Computed values

Task: estimate the OFR2 result for HfNbMo2 [Pm].
Answer: average volume per atom 17.1 A^3/atom

Q: What does LDA give for Pd3Zn [Pm-3m] (+1.5% biaxial strain in the (001) plane, other dimensions held)?
A: The average DOS within approximately ±0.2 eV of the Fermi level is 1.025 states/eV per atom, the Fermi velocity averaged over the Fermi surface is 3.605 10⁵ m/s, the strain energy Es is 7.794 meV per atom and the ⟨σ∥⟩ (tension positive) is 5.756 GPa.

Q: What does r²SCAN give for Au3 V4 [P6/mmm]?
A: The average DOS within approximately ±0.4 eV of the Fermi level is 1.252 states/eV per atom and the Γ-point frequency of the computational cell's topmost phonon branch is 292.3 cm^-1.

Task: estimate the HSE result for Co1 Hf3 [P4/mmm].
Answer: theoretical E_gap 0.00 eV

Task: estimate the SevenNet-l3i5 (machine-learned potential) result for CaSiO2S [P4mm].
Answer: K0 117 GPa

Q: What does HSE give for ordered Cs0.25K0.75Cl [Cmmm] (+3% equibiaxial strain in (010)) (remark: without LO-TO splitting)?
A: The highest-frequency Γ mode without LO–TO splitting is 153 cm^-1.

Q: What does GGA-PBEsol give for ordered AgBSe0.5Te1.5 [C2] (+3% equibiaxial strain in (001), other strain components zero) (remark: without LO-TO splitting)?
A: The highest-frequency Γ mode without LO–TO splitting is 517 cm^-1.

Task: estimate the HSE result for Ca2SnGeSe4 [P2/m] (-2.25% biaxial strain in the (001) plane, other dimensions held) (remark: without LO-TO splitting).
Answer: highest-frequency Γ mode without LO–TO splitting 234 cm^-1

Task: estimate the LDA result for Ca2 Sr1 Te3 [P-3m1].
Answer: lowest optical phonon frequency at Γ (imaginary shown as negative) 72.51 cm^-1

Q: What does HSE give for At2 Cs2 O1 Rb2 [I4/mmm] (remark: without LO-TO splitting)?
A: The highest-frequency Γ mode without LO–TO splitting is 247 cm^-1.

Task: estimate the LDA result for Au5 Mo1 [C2/m].
Answer: magnetic moment 0.07 μB/atom

Task: estimate the vdW-DF2 result for As3 Ga7 P2 Sb2 [R3m] (remark: doubtful: it includes the strain energy of another functional's geometry).
Answer: enthalpy of formation -0.20 eV per atom

Task: estimate the TPSS result for N4 Ru1 V1 Zr2 [P3m1].
Answer: average volume per atom 10.8 A^3/atom

Task: estimate the MS2 result for Ca1 Cd1 Se2 [P4/mmm].
Answer: average DOS within approximately ±0.2 eV of the Fermi level 0.122 states/eV per atom

Task: estimate the HSE result for ordered Sn0.625Ge0.375 [P1].
Answer: average volume per atom 27.1 A^3/atom

Q: What does HSE give for As1 B5 P1 Sb3 [R3m] (-1.5% equibiaxial strain in (10-10))?
A: The theoretical Eg^dir is 1.697 eV, the strain energy Es is 7.104 meV per atom and the ⟨σ∥⟩ (tension positive) is -4.945 GPa.